{"formula": "zinc-blende GaAs", "sg": "F-43m", "case": "+1% biaxial strain in the (110) plane", "xc": "GFN1-xTB (tight binding)", "energy relative to the unstrained structure [meV per atom]": 1.618, "mean in-plane stress σ∥ (positive = tensile) [GPa]": 1.079}